Simulation summary

We ran r2SCAN-D4/SMD//B3LYP-D4 on Si-Si bond cleavage by aqueous HF$_{2}$⁻ in the Si(OSiH$_{3}$)(SiH$_{3}$)$_{2}$-SiH$_{3}$ cluster model of silicon beneath its native oxide (3 extra explicit H2O, [etchant] = 1 M, associative alternative to the lowest pathway found) (remark: this method missed its lab check) and found that its free energy of activation ΔG$_{act}$ (25 °C, max. rise from reactants or any prior minimum) is 77.9 kJ mol⁻¹.
When the aqueous cleavage of the Si-O bond of Si(C$_{6}$H$_{5}$)(OH)$_{2}$-OSiH$_{3}$ (a cluster model of a low-k film or a silane's monolayer) by water (associative reaction in pure water with 3 more waters included explicitly, alternative to the lowest route found) is calculated with LC-ωPBE-D3(BJ)/SMD//B3LYP-D4 (remark: this method missed its lab check), the free energy of activation ΔG$_{act}$ (25 °C, max. rise from reactants or any prior minimum) is 83.7 kJ mol⁻¹.